Computed values

DFT (r2SCAN) run on thallium(III) arsenate [Cmcm, #63] finished: heat of formation = -1.12 eV/atom
DFT (r2SCAN) run on Y2Pt4InSn3 [P-4m2] finished: heat of formation = -0.84 eV/atom
r²SCAN+U run on Na3CeBr6 [R3, #146] finished: heat of formation = -1.97 eV/atom
r²SCAN+rVV10 run on LaGa2Br5 [C2/c, #15] finished: heat of formation = -1.32 eV/atom
DFT (r2SCAN) run on HoPtGe2 [Immm] finished: heat of formation = -0.93 eV/atom
DFT (r2SCAN) run on La2MgAl3 [P63/mmc, #194] finished: heat of formation = -0.45 eV/atom
r²SCAN+U+rVV10 run on RbPuVCl6 [P-31c, #163] finished: heat of formation = -2.09 eV/atom
DFT (r2SCAN) run on Ca3Cu2Si4 [C2/m, #12] finished: heat of formation = -0.52 eV/atom
DFT (r2SCAN) run on YAuSb2 [P4/nmm, #129] finished: heat of formation = -0.71 eV/atom
r²SCAN+rVV10 run on MnSn2SbS5 [Cmc21] finished: heat of formation = -0.48 eV/atom
DFT (r2SCAN) run on Y2Pd2Sn [Immm, #71] finished: heat of formation = -0.94 eV/atom
r²SCAN+rVV10 run on CePuPBr2 [P3m1, #156] finished: heat of formation = -1.84 eV/atom
DFT (r2SCAN) run on ErPt2Sn [P63/mmc, #194] finished: heat of formation = -1.11 eV/atom
DFT (r2SCAN) run on Mg2AuGa3 [Pmm2, #25] finished: heat of formation = -0.25 eV/atom
r²SCAN+rVV10 run on CsRbZn2As2 [P-3m1] finished: heat of formation = -0.57 eV/atom
DFT (r2SCAN) run on K4CrO4(NO3)2 [P21/c, #14] finished: heat of formation = -1.51 eV/atom
DFT (r2SCAN) run on NiCu8Zn3 [Pm] finished: heat of formation = -0.06 eV/atom
DFT (r2SCAN) run on SrMg2Zn2Ge2 [R-3m, #166] finished: heat of formation = -0.30 eV/atom
r²SCAN+rVV10 run on TaTe3 [P21/m, #11] finished: heat of formation = -0.29 eV/atom
DFT (r2SCAN) run on Ca7MgZn2 [I4/mmm, #139] finished: heat of formation = -0.04 eV/atom
DFT (r2SCAN) run on Li2RhOsO6 [R3, #146] finished: heat of formation = -1.41 eV/atom
DFT (r2SCAN) run on Pb2P3O10 [Cm, #8] finished: heat of formation = -2.04 eV/atom
DFT (r2SCAN) run on Y2Ir5GaB2 [P4/mbm, #127] finished: heat of formation = -0.80 eV/atom
DFT (r2SCAN) run on RbAg5Se3 [P4/nbm, #125] finished: heat of formation = -0.39 eV/atom
DFT (r2SCAN) run on Sr5Mg18Si13 [P-62m, #189] finished: heat of formation = -0.33 eV/atom
DFT (r2SCAN) run on Ba5Pd6 [Cmmm, #65] finished: heat of formation = -0.57 eV/atom
DFT (r2SCAN) run on Ho-124 (Ba2HoCu4O8) finished: heat of formation = -1.91 eV/atom
r²SCAN+rVV10 run on Ag2SeBr5 [Cmcm] finished: heat of formation = -0.23 eV/atom
DFT (r2SCAN) run on CaPdVO5 [P-1, #2] finished: heat of formation = -2.15 eV/atom
DFT (r2SCAN) run on Ca7Mg [I4/mmm, #139] finished: heat of formation = 0.00 eV/atom
r²SCAN+U run on NbVO4 [C2221] finished: heat of formation = -2.77 eV/atom
r²SCAN+rVV10 run on CaAu2F12 [P-4m2, #115] finished: heat of formation = -1.66 eV/atom